r²SCAN run on BiPd12Zn3 (P4/mmm), neutral Pd vacancy (V_Pd) (site 2 of 5), pure-element reservoirs, 32-atom supercell finished: formation energy = 0.69 eV
DFT-LDA run on CdHgSeTe (P3m1), neutral Hg-on-Te antisite (Hg_Te) (next to 3 Cd and 1 Hg), pure-element reservoirs, 32-atom supercell (remark: doubtful: it includes the strain energy of another functional's geometry) finished: formation energy = 2.97 eV
r²SCAN run on As2Ni7Ta (I4/mmm), neutral Ta vacancy (V_Ta), pure-element reservoirs, 50-atom supercell finished: formation energy = 1.98 eV
r2SCAN+SOC run on As4Ga6NSb (Cm), neutral Ga self-interstitial (Ga_i), pure-element reservoirs, 36-atom supercell (remark: doubtful: it includes the strain energy of another functional's geometry) finished: formation energy = 0.63 eV
r2SCAN+SOC run on ordered Si0.5Ge0.125Sn0.375 (Cmm2), neutral Sn vacancy (V_Sn) (next to 2 Si and 2 Sn), pure-element reservoirs, 32-atom supercell finished: formation energy = 2.15 eV
GGA-PBEsol run on CsO3P (Pnma), neutral O vacancy (V_O) (2-fold site), pure-element reservoirs, 40-atom supercell finished: formation energy = 3.99 eV
PET-OMat-S (machine-learned potential) run on GeP2Se3Y6 (P-1), neutral Se vacancy (V_Se) (site 2 of 2), pure-element reservoirs, 36-atom supercell finished: formation energy = 4.27 eV
MACE-MPA-0 (machine-learned potential) run on SnGe3S2Se2 (Cm), neutral Li interstitial, 32-atom cell, from the pure elements (remark: doubtful: it includes the strain energy of another functional's geometry) finished: formation energy = -0.88 eV
r2SCAN+D3(BJ)+SOC run on Nb7Ru (I4/mmm), neutral Nb vacancy (V_Nb) (site 1 of 3), 32-atom simulation cell, Nb-rich chemical potentials (remark: doubtful: it includes the strain energy of another functional's geometry) finished: formation energy = 2.73 eV
DFT-LDA run on In3Ga3Al2P8 (P-4), neutral Ga-on-In antisite (site 2 of 2), 32-atom cell, from the pure elements (remark: doubtful: it includes the strain energy of another functional's geometry) finished: formation energy = -0.17 eV
HSE run on ordered PdTe1.5Se0.5 (P2_1), neutral Pd vacancy (V_Pd) (next to 1 Se and 5 Te), pure-element reservoirs, 24-atom supercell (remark: doubtful: it includes the strain energy of another functional's geometry) finished: formation energy = 1.02 eV
r²SCAN run on quadruple perovskite AgCu3O12V4, neutral vanadium-on-Cu antisite, pure-element reservoirs, 40-atom supercell (remark: doubtful: the cells may be in different spin or electronic states, so their differences needn't come from the stated change) finished: formation energy = -4.85 eV
DFT-LDA run on ordered YGa1.5Al1.5 (R-3m), neutral Y-on-Ga antisite (Y_Ga), pure-element reservoirs, 32-atom supercell (remark: doubtful: it includes the strain energy of another functional's geometry) finished: formation energy = -0.23 eV
HSE run on YSc2Hf3N6 (C2/m), neutral Sc vacancy, 36-atom cell, from the pure elements (remark: doubtful: it includes the strain energy of another functional's geometry) finished: formation energy = 3.44 eV
GGA-PBEsol run on GaPd14V (P4/mmm), neutral Pd vacancy (Vac_Pd) (site 3 of 5), pure-element reservoirs, 32-atom supercell finished: formation energy = 1.82 eV
MACE-MPA-0 (machine-learned potential) run on Mn2Pt9Sn (P4/mmm), neutral Sn-on-Mn antisite, 24-atom cell, from the pure elements finished: formation energy = 0.12 eV
HSE run on Ir3LaNi2 (P6/mmm), neutral Ir-on-Ni antisite (Ir_Ni), pure-element reservoirs, 36-atom supercell (remark: doubtful: it includes the strain energy of another functional's geometry) finished: formation energy = 0.28 eV
PET-OMat-S (machine-learned potential) run on CGaNb2 (R3m), neutral Nb vacancy (V_Nb) (site 1 of 2), pure-element reservoirs, 28-atom supercell finished: formation energy = 3.73 eV
GGA-PBEsol run on Nb2WSi6 (C222), neutral Nb vacancy, 36-atom cell, from the pure elements finished: formation energy = 3.58 eV
MACE-MPA-0 (machine-learned potential) run on Au2Ba6PPt (R3), neutral Au-on-P antisite (Au_P), pure-element reservoirs, 40-atom supercell finished: formation energy = 0.42 eV
HSE run on ordered Mg0.5Zn0.5S (P-4m2), neutral Zn vacancy (V_Zn), 32-atom supercell at +1.5% equibiaxial strain parallel to (001), pure elements as reservoirs (remark: doubtful: it includes the strain energy of another functional's geometry) finished: formation energy = 5.61 eV
PET-OMAD-S (machine-learned potential) run on Pb4S5Sn (C2/m), neutral Cu interstitial (Cu_i), pure-element reservoirs, 30-atom supercell (remark: doubtful: it includes the strain energy of another functional's geometry) finished: formation energy = 0.84 eV
DFT-LDA run on Cs2CdS2 (Ibam), neutral S interstitial, 50-atom cell, from the pure elements (remark: doubtful: it includes the strain energy of another functional's geometry) finished: formation energy = -0.22 eV
GGA-PBEsol run on MgScCo4B4 (P4/mmm), neutral Mg vacancy, 40-atom cell, from the pure elements finished: formation energy = 2.73 eV
HSE run on AgF6KZr (P312), neutral H interstitial (H_i), pure-element reservoirs, 27-atom supercell finished: formation energy = 1.64 eV
r2SCAN+SOC run on TiRh2Si (I4/mmm), neutral Si-on-Rh antisite, 32-atom cell, from the pure elements (remark: doubtful: it includes the strain energy of another functional's geometry) finished: formation energy = 2.61 eV
r²SCAN run on LiRuF6 (P312), neutral F interstitial, 24-atom cell, from the pure elements finished: formation energy = 1.10 eV
r²SCAN run on Al5InP6 (C222), neutral P vacancy (V_P) (next to 3 Al and 1 In), pure-element reservoirs, 24-atom supercell finished: formation energy = 3.98 eV
HSE run on Ag6SbSn (P4/mmm), neutral Sn vacancy (V_Sn), pure-element reservoirs, 32-atom supercell (remark: doubtful: it includes the strain energy of another functional's geometry) finished: formation energy = 0.83 eV
r²SCAN run on Cl6Cs2PbPd (Fm-3m), neutral Pb-on-Pd antisite (Pb_Pd), pure-element reservoirs, 40-atom supercell finished: formation energy = -1.64 eV
r²SCAN run on FeNb2PtSn2 (I-42d), neutral Nb-on-Fe antisite (Nb_Fe), pure-element reservoirs, 24-atom supercell finished: formation energy = 3.22 eV
N12 run on HfN6Ti3Zr2 (P2/m), neutral C interstitial (C_i), pure-element reservoirs, 24-atom supercell (remark: doubtful: it includes the strain energy of another functional's geometry) finished: formation energy = 3.25 eV